## Ba2YInS5(010) surface (space group Cmc21), top layer S, then InS
r2SCAN+rVV10 results
surface relaxation Δz of the outer S atoms (relative to the slab center, outward positive): -0.05 angstrom

## cesium fluorosulfate(010) surface (space group P21/c), top layer OF, then Cs
DFT-r2SCAN results
surface relaxation Δz of the outer F atoms (relative to the slab center, outward positive): 0.13 angstrom
surface relaxation Δz of the outer O atoms (relative to the slab center, outward positive): -0.10 angstrom

## CaFeO2Cl(10-1) surface (space group C2/m), top layer Cl, then FeO2
r2SCAN+U results
surface relaxation Δz of the outer Cl atoms (relative to the slab center, outward positive): -0.12 angstrom

## Sr10Bi4O3(103) surface (space group I4/mmm), top layer a half layer of Sr, then SrO
r2SCAN+rVV10 results
surface relaxation Δz of the outer Sr atoms (relative to the slab center, outward positive): 0.18 angstrom

## TiGe (space group Pnma), (210) surface, ending in Ge over Ti
DFT-r2SCAN results
surface relaxation Δz of the outer Ge atoms (relative to the slab center, outward positive): 0.14 angstrom

## Ba2ZnF6(101) surface (space group I4/mmm), top layer a half layer of F, then Ba
DFT-r2SCAN results
surface relaxation Δz of the outer F atoms (relative to the slab center, outward positive): -0.15 angstrom

## SrZn(CO3)2(01-12) surface (space group R-3), top layer a half layer of O, then C, O, a half layer of O and SrZn
DFT-r2SCAN results
surface relaxation Δz of the outer O atoms (relative to the slab center, outward positive): -1.61 angstrom

## Sr2NiTeO6(110) surface (space group Fm-3m), top layer 2 O, then Sr2NiTeO2
r2SCAN+U results
surface relaxation Δz of the outer O atoms (relative to the slab center, outward positive): -0.15 angstrom

## Ca2AlSbO6(10-1) surface (space group P21/c), top layer 2 O, then O
DFT-r2SCAN results
surface relaxation Δz of the outer O atoms (relative to the slab center, outward positive): -0.17 angstrom

## zinc metaborate(010) surface (space group C2/c), top layer 2 O, then Zn and 2 B
DFT-r2SCAN results
surface relaxation Δz of the outer O atoms (relative to the slab center, outward positive): 0.05 angstrom

## scheelite-type lithium scandium tetrafluoride(001) surface, top layer 2 F, then LiSc
DFT-r2SCAN results
surface relaxation Δz of the outer F atoms (relative to the slab center, outward positive): 0.12 angstrom

## NdRu2P2(103) surface (space group I4/mmm), top layer Ru, then P
DFT-r2SCAN results
surface relaxation Δz of the outer Ru atoms (relative to the slab center, outward positive): -0.19 angstrom

## FeTi2(PO4)3(10-11) surface (space group R-3c), top layer a half layer of PO2, then O
DFT-r2SCAN results
surface relaxation Δz of the outer P atoms (relative to the slab center, outward positive): -0.13 angstrom

## Al8C3N4(10-11) surface (space group R-3m), top layer Al, then N, Al, C, Al, N, Al and C
DFT-r2SCAN results
surface relaxation Δz of the outer Al atoms (relative to the slab center, outward positive): -0.32 angstrom

## SrIn3(10-10) surface (space group P63/mmc), top layer Sr, then In
DFT-r2SCAN results
surface relaxation Δz of the outer Sr atoms (relative to the slab center, outward positive): -0.30 angstrom

## La3AgSiS7(11-20) surface (space group P63), top layer a half layer of Ag2Si2S2, then S
DFT-r2SCAN results
surface relaxation Δz of the outer Ag atoms (relative to the slab center, outward positive): -0.14 angstrom
surface relaxation Δz of the outer Si atoms (relative to the slab center, outward positive): -1.00 angstrom
surface relaxation Δz of the outer S atoms (relative to the slab center, outward positive): -0.22 angstrom